Compound; Symmetry; System; Method; Remark; Result
Au3Cu; Pm-3m; +1% biaxial strain in the (110) plane; EAM (force field); -; "strain energy 1.856 meV per atom; mean in-plane stress (negative in compression) 1.940 GPa"
Ba2UZnO6; Fm-3m; +4.5% biaxial strain in the (001) plane, other dimensions held; GGA-PBEsol; -; "strain energy 40.26 meV per atom; mean in-plane stress (negative in compression) 8.317 GPa"
Pb6SSe4Te; P3m1; +2.4% biaxial strain in the (0001) plane; GFN1-xTB (tight binding); -; "strain energy 6.840 meV per atom; mean in-plane stress (negative in compression) 1.734 GPa"
orthorhombic Fr₃KBr₄; Cmmm, No. 65; [010] axis strained uniaxially by +3%; PET-MAD-S 1.6 (machine-learned potential); -; "strain energy 2.234 meV per atom; uniaxial stress (tension positive) 0.475 GPa"
tetragonal Pt₄Ag₃Sn; I4/mmm, No. 139; (110)-plane biaxial strain: -1.2%; SG4; -; "strain energy 3.845 meV per atom; mean in-plane stress (negative in compression) -3.215 GPa"
Sn4Ta4TeSe3; I4mm; -2% biaxial strain in the (001) plane; rVV10; doubtful; strain energy 9.446 meV per atom
La2IrIn8; P4/mmm; -2% uniaxial strain along [110]; PET-MAD-S 1.6 (machine-learned potential); -; "strain energy 2.887 meV per atom; uniaxial stress (tension positive) -1.864 GPa"
orthorhombic InGa₄P₃Sb₂; Imm2, No. 44; [001] axis strained uniaxially by +0.8%; GGA-PBEsol; -; "strain energy 0.306 meV per atom; uniaxial stress (tension positive) 0.558 GPa"
tetragonal In₃GaSb₄; I4̄2m, No. 121; [110] axis strained uniaxially by -2%; r²SCAN; -; "strain energy 2.889 meV per atom; uniaxial stress (tension positive) -1.316 GPa"
orthorhombic Hf₂Ti₂In; Pmmm, No. 47; (001)-plane biaxial strain: -2%; GGA-PBEsol; doubtful; strain energy 6.773 meV per atom
tetragonal Sr₂AlNbO₆; P4/mmm, No. 123; [001] axis strained uniaxially by -2%; SevenNet-l3i5+D3(BJ) (machine-learned potential); -; "strain energy 2.747 meV per atom; uniaxial stress (tension positive) -3.479 GPa"
orthorhombic CuC₂N₃; Cmcm, No. 63; [001] axis strained uniaxially by -1%; rev-vdW-DF2; -; "strain energy 0.344 meV per atom; uniaxial stress (tension positive) -0.672 GPa"
tetragonal Sc₄TiCd₅; P4/mmm, No. 123; (110)-plane biaxial strain: -1%; r²SCAN; doubtful; "strain energy 2.249 meV per atom; mean in-plane stress (negative in compression) -1.776 GPa"
orthorhombic MoRu₃Ni₂; Amm2, No. 38; [100] axis strained uniaxially by +2%; MACE-MPA-0 (machine-learned potential); -; "strain energy 6.069 meV per atom; uniaxial stress (tension positive) 7.234 GPa"
tetragonal LaFe₄Al₈; I4/mmm, No. 139; (001)-plane biaxial strain: -0.75%; r²SCAN+rVV10; doubtful; "strain energy 1.526 meV per atom; mean in-plane stress (negative in compression) -2.086 GPa"
coloradoite (HgTe); -; (110)-plane biaxial strain: -3%; PET-MAD-S 1.6 (machine-learned potential); -; "strain energy 11.08 meV per atom; mean in-plane stress (negative in compression) -1.777 GPa"